{"formula": "C40 vanadium disilicide", "xc": "rSCAN", "electronic density of states near the Fermi level (within about 0.2 eV) [states/eV per atom]": 0.542}
{"formula": "InGa2As2Sb", "sg": "P3m1", "case": "+2% biaxial strain in the (10-10) plane, other dimensions held", "xc": "LDA", "remark": "doubtful", "electronic density of states near the Fermi level (within about 0.2 eV) [states/eV per atom]": 0.032}
{"formula": "hexagonal BiCu", "sg": "P6₃/mmc, no. 194", "xc": "PBE", "electronic density of states near the Fermi level (within about 0.2 eV) [states/eV per atom]": 0.418, "avg. Fermi velocity v_F [10⁵ m/s]": 8.597}
{"formula": "CsCl-type LiAu", "sg": "Pm-3m", "case": "+4.5% shear strain between [001] and [110]", "xc": "PBEsol", "electronic density of states near the Fermi level (within about 0.2 eV) [states/eV per atom]": 0.252, "E_strain [meV/atom]": 4.890, "shear stress σ_s [GPa]": 2.244}
{"formula": "rhombohedral Br₃Cl₃K₂Ru", "sg": "R3m, no. 160", "case": "+3% biaxial strain in the (0001) plane, other dimensions held", "xc": "PBE", "electronic density of states near the Fermi level (within about 0.2 eV) [states/eV per atom]": 0.684, "spin polarisation in the vicinity of the Fermi level [%]": -100, "highest spin moment of any atom [μ_B]": 1.433, "E_strain [meV/atom]": 3.435, "average in-plane normal stress (+ tensile, − compressive) [GPa]": 0.630}
{"formula": "Cd2ZnSe3", "sg": "I4/mmm", "xc": "PBE", "remark": "doubtful", "electronic density of states near the Fermi level (within about 0.2 eV) [states/eV per atom]": 0.213}
{"formula": "tetragonal Bi₂GaTl", "sg": "P4/mmm, no. 123", "case": "+1.6% uniaxial strain along [100], other dimensions held", "xc": "LAK", "electronic density of states near the Fermi level (within about 0.2 eV) [states/eV per atom]": 0.493, "E_strain [meV/atom]": 1.152, "σ (uniaxial, tension positive) [GPa]": 0.735}
{"formula": "Fe3Co2Mn", "sg": "P4/mmm", "case": "-3% biaxial strain in the (001) plane", "xc": "PBEsol", "electronic density of states near the Fermi level (within about 0.2 eV) [states/eV per atom]": 1.001, "spin polarisation in the vicinity of the Fermi level [%]": -3.86, "highest spin moment of any atom [μ_B]": 2.736}
{"formula": "cubic PdTiZn₂", "sg": "Fm3̄m, no. 225", "case": "+2.4% uniaxial strain along [110]", "xc": "revPBE", "electronic density of states near the Fermi level (within about 0.2 eV) [states/eV per atom]": 0.507, "avg. Fermi velocity v_F [10⁵ m/s]": 3.091}
{"formula": "trigonal ordered Ta₀.₅Nb₀.₅P", "sg": "P3m1, no. 156", "xc": "PBE", "remark": "doubtful", "electronic density of states near the Fermi level (within about 0.2 eV) [states/eV per atom]": 0.426}
{"formula": "trigonal B₂NSb", "sg": "P3̄m1, no. 164", "xc": "LDA (VWN)", "electronic density of states near the Fermi level (within about 0.2 eV) [states/eV per atom]": 0.285, "avg. Fermi velocity v_F [10⁵ m/s]": 9.787}
{"formula": "dhcp aluminum", "xc": "PBE+SOC", "electronic density of states near the Fermi level (within about 0.2 eV) [states/eV per atom]": 0.407}
{"formula": "orthorhombic B₃N₅Sb₂", "sg": "Fmm2, no. 42", "xc": "rev-vdW-DF2", "electronic density of states near the Fermi level (within about 0.2 eV) [states/eV per atom]": 0.284}
{"formula": "tetragonal Al₅Cu", "sg": "P4/mmm, no. 123", "xc": "PBEsol", "electronic density of states near the Fermi level (within about 0.2 eV) [states/eV per atom]": 0.368}
{"formula": "hexagonal ReTe₄Ti", "sg": "P6̄m2, no. 187", "xc": "r2SCAN", "electronic density of states near the Fermi level (within about 0.2 eV) [states/eV per atom]": 0.617}
{"formula": "trigonal HfS₆VZr", "sg": "P3m1, no. 156", "xc": "BLYP", "electronic density of states near the Fermi level (within about 0.2 eV) [states/eV per atom]": 0.634, "spin polarisation in the vicinity of the Fermi level [%]": 46.76, "highest spin moment of any atom [μ_B]": 1.716}